DFT results

Formula & Symmetry & System & Method & Result \\
\hline
BN & - & isolated sheet & DFT-PBE & a 2.511 Å; average nearest-neighbor distance ⟨dNN⟩ 1.450 Å; separation of the outermost nuclei along the surface normal 0.000 Å; mean interatomic distance between boron and its 3 nearest neighbouring atoms 1.450 Å \\
AlAsInP & P3m1, no. 156 & - & DFT (r2SCAN) & a 4.082 Å; length of lattice vector c 20.19 Å \\